* tetragonal CuGaSe2(101)/tetragonal AgGaS2(101) heterojunction: r2SCAN+rVV10 with dielectric-dependent hybrid r2SCAN band edges (remark: not checked against measurements) ΔEv (film relative to the substrate) 1.11 eV, ΔEc (film relative to the substrate) -0.22 eV
* junction between β-AlGaO3 and β-AlInxGa1−xO3 (x = 0.25), (010) orientation, at the in-plane lattice constant of β-Al1.5Ga0.5O3: a dielectric-dependent hybrid+SOC (remark: this method failed a lab check: barrier for holes) ΔEv (first layer relative to the second layer) 0.064 eV
* film of monoclinic Pt3Si(110) on MAX-phase Ti2AlN(0001): r2SCAN+rVV10 separation work 5.41 J/m^2, shortest interfacial contact distance 2.46 angstrom, Φ(film) − Φ(substrate) 0.65 eV
* Im-3m Fe(110) on 6H SiC(0001)B: r2SCAN+rVV10 shortest interfacial contact distance 1.93 angstrom, interface dipole potential -0.54 eV
* P63/mmc Ta2AlC(0001) on P4/nmm SrHBr(001): r2SCAN+rVV10 (remark: this method failed a lab check: work of separation) separation work 0.64 J/m^2
* Pm-3n Nb3Pt(100) on C2221 Y3TaO7(010): r2SCAN+rVV10 (remark: this method failed a lab check: work of separation) separation work 2.39 J/m^2
* film of fcc Co(110) on β-SiB3(010): r2SCAN+rVV10 (remark: this method failed a lab check: work of separation) separation work 3.77 J/m^2
* Ca on SiGe(110): r2SCAN with HSE06 band edges Schottky barrier height for electrons 0.62 eV, Schottky barrier height for holes 0.42 eV
* film of cubic HfO2(110) on rhombohedral LiCoO2(0001): r2SCAN+rVV10 separation work 2.13 J/m^2, shortest interfacial contact distance 1.78 angstrom, interface dipole potential 1.93 eV
* monoclinic SrBi2O4(100)/hexagonal LiO(11-20) heterojunction: r2SCAN+rVV10 with HSE06 band edges ΔEv (film relative to the substrate) 0.31 eV, ΔEc (film relative to the substrate) -0.51 eV
* crystalline Os3Zr gate electrode on amorphous ZrO2, interfacial oxygen 4.5 nm⁻²: r2SCAN (remark: a learned potential made the glass) Φm,vac (separated metal slab) 4.436 eV, unrelaxed interfacial separation energy per unit area 3.677 J/m^2
* Ti2AlC/AlGaAs2(001) Schottky contact: r2SCAN specific interface energy γi 0.33 J/m^2
* Cu(001)/Pb-terminated PbTiO3(100) (tetragonal perovskite type) stack: r2SCAN+rVV10 interfacial separation 2.34 angstrom
* Mg(0001)/MoB2(10−14) (rhombohedral MoB2 type) stack: r2SCAN+rVV10 ideal work of separation (W_sep) 2.51 J/m^2, work of adhesion Wad (at most 2γ_metal) 1.33 J/m^2, wetting angle θ 0 °, interfacial separation 1.93 angstrom
* film of rhombohedral HgIn(01-12) on orthorhombic MgB7(001): r2SCAN+rVV10 shortest interfacial contact distance 2.27 angstrom, interface dipole potential -0.09 eV
* I-42d AgGaS2(110) on I-42d AgAlS2(110), fit 3: r2SCAN+rVV10 with dielectric-dependent hybrid r2SCAN band edges (remark: this method missed its lab check) ΔEv (film relative to the substrate) 0.42 eV, ΔEc (film relative to the substrate) -0.73 eV